Ba2NbRuO6 (Fm-3m), La on the Ba site, 1/8 substitution
functional: MACE-MPA-0 (machine-learned potential)
substitution energy: -1.00 eV

CsKH2F4 (I422), (100) surface plane, 5.9 Å thick film
functional: PBE+D3(BJ)
remark: doubtful: it includes the strain energy of another functional's geometry
specific surface energy: 0.19 J/m^2